Computed values

TaNbC2 (R3m) by r²SCAN -> lattice constant a 3.118 Å, lattice constant c 16.23 Å
Ca2NH (R-3m) by HSE06 -> lattice constant a 3.560 Å, lattice constant c 17.54 Å, density 2.463 g/cm³, mean distance to the nearest neighbour 2.463 Å, shortest distance between two atoms 2.398 Å
Sr2Sb (I4/mmm), Sn on the Sb site, substituted fraction x = 1/10 by r²SCAN (remark: doubtful: the cells may be in different spin or electronic states, so their differences needn't come from the stated change) -> lattice constant a 5.035 Å, lattice constant c 17.89 Å, mean distance from the doped site to its 9 nearest neighbours 3.507 Å, change in volume per atom -0.111 %
ErPdSb (F-43m), Ir on the Pd site, substituted fraction x = 1/8 by PBEsol -> lattice constant a 6.504 Å, mean distance from the doped site to its 8 nearest neighbours 2.798 Å, change in volume per atom -0.356 %